Calculated properties

formula & case & method & remark & net growth per cycle (GPC) of Cu at 200 °C [atoms/nm²] \\
\hline
thermal ALD of Cu on Cu(111) from [Cu(Me-amd)]2, then O2, then NH3 & doses: 10 Pa for 2 s then 100 Pa for 10 s then 100 Pa for 10 s, with 5 s purges, Me-amd: N,N'-dimethylacetamidinate & a mean-field microkinetic model on RPBE//rev-vdW-DF2 (worse than guessing on published processes) & this model missed its lab check; the precursor already loosens a ligand as it lands; the model has no sink for the precursor's carbon, so any that stays limits growth; saturation is unsure, as dense layers rebuild the surface; no growth of Cu, with solid Cu3N (which is unstable to its elements at 300 °C, and so stands for an impure film) favoured; that may be false, as this functional puts deposition too far uphill & 0.00 \\